DFT results

HfF4(100), ligand transfer F* + BCl3 → Cl* + BFCl2, which hands Cl to a top Hf atom (originally bonded to 6 F), 1.52 nm² cell | transition-state theory on HSE06-D3(BJ)//r2SCAN+rVV10 (remark: r2SCAN+rVV10 missed its lab check on barriers) | common logarithm of the reaction frequency per free site in s⁻¹ at 150 °C, gas supplied at 1 Torr 2.9 | common logarithm of the reaction frequency per free site in s⁻¹ at 250 °C, gas supplied at 1 Torr 2.5 | common logarithm of the reaction frequency per free site in s⁻¹ at 350 °C, gas supplied at 1 Torr 2.3 | log10(k/s⁻¹) from the adsorbed state at 150 °C 9.0 | log10(k/s⁻¹) from the adsorbed state at 250 °C 9.6 | log10(k/s⁻¹) from the adsorbed state at 350 °C 10.0
gaseous VI4, name: vanadium tetraiodide | binary-encounter-Bethe (BEB) theory on Hartree-Fock orbitals with an ωB97M-V threshold (remark: not checked against measurements; its ionization threshold is unsure; Hartree-Fock's electronic state may differ from DFT's) | total electron-impact ionization cross section at 70 eV 22.6 Å² | total electron-impact ionization cross section at 100 eV 20.8 Å² | total electron-impact ionization cross section at 200 eV 15.4 Å² | total electron-impact ionization cross section at 500 eV 8.58 Å² | total electron-impact ionization cross section at 1000 eV 5.10 Å²
gaseous WH2F3, name: trifluorodihydridotungsten | ωB97M-V//ωB97X-D3(BJ) (remark: a ground state's spin is unsure; spin-contaminated) | energy of the optimised anion relative to the vertically formed anion -1.30 eV
an isolated pair of neutral Li and Kr atoms, lowest electronic state found, classical scattering by the repulsive part of the potential, by centre-of-mass energy | scalar-relativistic r2SCAN (remark: not checked against measurements) | diffusion cross-section Q⁽¹⁾ at E = 100 eV 2.06 Å² | diffusion cross-section Q⁽¹⁾ at E = 300 eV 0.991 Å² | diffusion cross-section Q⁽¹⁾ at E = 1000 eV 0.395 Å² | diffusion cross-section Q⁽¹⁾ at E = 3000 eV 0.143 Å²
amorphous Al2O3 surface with an OH density of 7.2 nm⁻², etch step *Al + *OH + HF(g) + NH3(g) → *Al-F + H2O(g) + NH3(g) (HF turning OH into H2O, with NH3 as the proton's relay), 1.11 nm² cell | transition-state theory on ωB97M-V//r2SCAN+rVV10 (remark: not checked against measurements; a barrierless path may exist; one patch of a glass that a learned potential made; the products lie above the transition state; the surface is metastable, as it has a lower form) | log10(k/s⁻¹) from the adsorbed state at 25 °C 7.5 | log10(k/s⁻¹) from the adsorbed state at 250 °C 9.7 | log10(k/s⁻¹) from the adsorbed state at 600 °C 10.8
an extra O atom in amorphous Ti35Al15N50, mean over cells, no tunneling | RPBE + harmonic transition-state theory on rescaled r2SCAN geometries and vibrations (remark: not checked against measurements; the glass itself settled at a saddle, which makes this unsure; a most stable site has a host atom moved to another place, and a lower one may have been missed; leaves out a cell with no converged saddle; for H in metallic glasses such barriers are mostly above the measured ones; a learned potential made the glass; may be off by several orders of magnitude) | log10 of the diffusion coefficient in m²/s at 25 °C -55.5 | log10 of the diffusion coefficient in m²/s at 100 °C -45.6 | log10 of the diffusion coefficient in m²/s at 400 °C -28.2
adsorbate-free W (110) facet, C atom (in C5MoO5; bonded to O and Mo; one of 3 alike) of the adsorbed product of the step Mo(CO)6 → Mo(CO)5* + CO*, coverage 0.88 per nm² | PBEsol ΔSCF on r2SCAN+rVV10 geometries (remark: its lab check passed, but had no case like this; the product may have lower forms) | C 1s binding energy (referenced to the Fermi level, calibrated to one measured line) 285.91 eV
gas-phase reaction Ta(NtBu)(NEtMe)3 → Ta(NtBu)(NHMe)(NEtMe)2 + C2H4 | ωB97M(2)//PBE0-D3(BJ) (remark: not checked against measurements) | ΔH‡_298K for a single step 277.7 kJ/mol